Calculations on Fe3Pt (Pm-3n, no. 223) (120° spin structure) with DFT-r2SCAN yield a density of states within about 0.2 eV of the Fermi level of 0.984 states/eV per atom, a largest spin moment on one atom of 2.997 μB and an energy relative to the parallel start of 287.2 meV per Fe atom. Experiment gives Fe3Pt (ordered fcc, Pm-3m) an ordered moment of 2.7 μB (for Fe).

Calculations on TeAsI (P21/m, no. 11) with SCAN (remark: doubtful: it includes the strain energy of another functional's geometry) yield an energy relative to the P3m1 structure of -4.48 meV/atom.

With DFT (LDA), we obtain for CrFI2 (Immm) a density of states within about 0.2 eV of the Fermi level of 0.227 states/eV per atom, a mean Fermi velocity of 2.085 10⁵ m/s, a spin polarisation near the Fermi level of 99.92 % and a largest spin moment on one atom of 2.789 μB.

Calculations on BeCd4S5 (I-4, no. 82) ((001) in-plane biaxial strain of +0.75%) with PET-MAD-S 1.6+D3(BJ) (machine-learned potential) yield a volume of 22.3 Å³/atom.

Calculations on zinc metagermanate ilmenite with SevenNet-0+D3(BJ) (machine-learned potential) yield a volume of 10.1 Å³/atom.

Calculations on hafnium (Hf) (Pm-3n, no. 223) with DFT (LDA) yield a density of states within about 0.2 eV of the Fermi level of 2.363 states/eV per atom.

Calculations on Mn4CoPtNi4 (P4/m, no. 83) ((001) in-plane biaxial strain of +2%) with DFT-HSE06 (remark: not the ground state) yield a magnetic moment of 2.08 μB/atom.

Calculations on In5PSb4 (Cmmm, no. 65) with CHGNet 0.3.0 (machine-learned potential) yield a volume of 27.9 Å³/atom.

With PBEsol+DMFT, we obtain for Pd5S5O3 (Cm) a largest lasting moment of a d shell in the paramagnet of 0.156 μB, a largest instantaneous moment of a d shell of 1.102 μB and a mass enhancement of the quasiparticles of 1.109.

With r2SCAN-L, we obtain for SrNiRuGe2 (I-4m2, no. 119) ((100) in-plane biaxial strain of -0.8%) a volume of 18.5 Å³/atom.

Calculations on cadmium hexafluorozirconate (CdZrF6) (Cmme, no. 67) with DFT-r2SCAN yield a reflectance at 589 nm of 5.572 %, a refractive index at 589 nm of 1.618, an extinction coefficient at 589 nm of 0.000 and a refractive index at 193 nm of 1.973.

With DFT-PBEsol, we obtain for Mg2HgZnTe4 (P3m1) a formation energy of -0.52 eV/atom.

Calculations on strontium orthostannate (Sr2SnO4) (P42/ncm, no. 138) ((001) in-plane biaxial strain of +3.6%) with DFT-r2SCAN yield an electron effective mass of 0.41 m_e.

Calculations on Co4Rh5Zn (P4/mmm, no. 123) with DFT-r2SCAN yield a volume of 12.9 Å³/atom.

With vdW-DF3-opt2, we obtain for Sc3CuAu (P2/m) a volume of 20.5 Å³/atom.

With TASK, we obtain for Cs2Cu2HfTe4 (C222) a calculated band gap of 1.51 eV.

Calculations on Cu3SbSe4 (Amm2, no. 38) with DFT-PBEsol yield a density of states within about 0.4 eV of the Fermi level of 0.507 states/eV per atom and an energy relative to the I-42m order of 29.48 meV/atom.

With PET-OMat-S (machine-learned potential), we obtain for Fe13Co2 (C2/m, no. 12) a lowest optical phonon at the zone centre (negative if imaginary) of 154.7 cm⁻¹.

With DFT-PBEsol, we obtain for delafossite ScCuO2 (R-3m) (+4.5% biaxial strain in the (11-20) plane) (remark: doubtful) an electron effective mass of 0.67 m_e.

Calculations on TaMoAuAl5 (Pmm2) with PET-MAD-S 1.6 (machine-learned potential) yield a bulk modulus of 140 GPa.

Calculations on CaTl2Bi2 (I4/mmm, no. 139) with DFT-r2SCAN yield a density of states within about 0.2 eV of the Fermi level of 0.470 states/eV per atom and an energy relative to the P63/mmc structure of -11.43 meV/atom.

With MS-PBEl, we obtain for Zn2GaAl (Pmma) (remark: doubtful: it includes the strain energy of another functional's geometry) a formation energy of 0.01 eV/atom.

With DFT-PBEsol, we obtain for Cu3IrIn8 (Pm-3m) (remark: doubtful) a density of states within about 0.4 eV of the Fermi level of 0.407 states/eV per atom.

Calculations on ScRh (P4/mmm) with PBEsol+DMFT yield a largest lasting moment of a d shell in the paramagnet of 0.044 μB, a largest instantaneous moment of a d shell of 1.175 μB and a mass enhancement of the quasiparticles of 1.057.